Simulation summary

Formula, Case, Method, Remark, Result
amorphous Ga2O3, "O atom (bonded to 3 Ga; 3.31 Å from the defect) at interstitial H (charge -1; as a hydroxyl; nearest metals Ga at 2.3 Å, Ga at 2.3 Å, Ga at 2.4 Å, Ga at 2.5 Å and Ga at 2.9 Å)", DFT-r2SCAN, such values missed their lab check; a learned potential made the glass; metals trap two of the electrons; includes a lasting rearrangement of the glass, quadrupole coupling C_Q of ¹⁷O 4.40 MHz; field-gradient asymmetry η 0.55
"S-for-anion substituted Pca21 ZrO2, 1.56% of the anion sites", "Zr32O63S cell at zero stress, coherent polarization reversal along the Pbcm pathway, O ions moving across the cation planes", r²SCAN+rVV10, -, volume per cation site (at the transition state) 33.42 Å³; calculated band gap (at the transition state) 3.68 eV
GaP, "Ta(Ga), charge-state-specific ground-state geometry", DFT-HSE06, not checked against measurements, "lowest principal value of the elastic dipole (positive if it expands the crystal) (charge +1, Fermi level at the valence band top) 3.9 eV; middle principal value of the elastic dipole (positive if it expands the crystal) (charge +1, Fermi level at the valence band top) 3.9 eV; highest principal value of the elastic dipole (positive if it expands the crystal) (charge +1, Fermi level at the valence band top) 6.0 eV"
trivalent Si center back-bonded to two Si atoms and one O atom near the Si(001)/HfSiO4 interface, "0.7 Å into the Si from interface 1, the upper (001) face of Si against HfSiO4, total charge 0, reaction: Si• + H2O → Si-OH + H", DFT-HSE06, "one path at one site in one model; the released atom ends up bonded, not free; more than one step, with one saddle converged; not checked against measurements", reverse barrier 0.97 eV